According to DFT (r2SCAN), Y3ScBi4O12 [Pm] has an electron band mass of 0.92 mₑ.
At the DFT-PBEsol level, CuCPS [R3m, #160] shows an electron band mass of 0.66 mₑ.
According to hybrid DFT (HSE06), SrPb5Te6 [C2/m, #12] (-1.5% (001) biaxial strain) has an electron band mass of 0.16 mₑ.
According to rev-vdW-DF2, Se3Te2 [Cc, #9] (under biaxial strain of +3.6% in the (001) plane, other dimensions fixed) has an electron band mass of 0.44 mₑ.
According to optB88-vdW, CsRhS2 [R3m, #160] has an electron band mass of 0.54 mₑ.
At the r²SCAN+D3(BJ) level, C12H8AgN5O3 [C2, #5] (remark: doubtful) shows an electron band mass of 2.52 mₑ.
At the DFT-PBEsol level, stannite Cu2ZnGeS4 [I-42m] (+1% uniaxial strain along [001]) shows an electron band mass of 0.10 mₑ.
At the MS2 level, BaC2 [C2/m, #12] (constrained to the CaC2 lattice) shows an electron band mass of 0.63 mₑ.
According to WC, CaNbVO6 [Cm, #8] (remark: doubtful) has an electron band mass of 2.52 mₑ.
At the mBEEF level, Mg3HgZnS5 [R3m, #160] shows an electron band mass of 0.27 mₑ.
At the DFT (r2SCAN) level, Ga2Al4As5P [P3m1, #156] shows an electron band mass of 0.13 mₑ.
According to DFT-PBEsol, a sheet of CdCl2 has an electron band mass of 0.45 mₑ.